First-principles data

Crystal & Symmetry & Method & Remark & Energy relative to the composition-weighted average of In2AsSb and In2PSb in their I-42d forms [meV per atom] \\
\hline
In4AsPSb2 & I-4 & PBEsol+D3(BJ) & doubtful: it includes the strain energy of another functional's geometry & 0.548 \\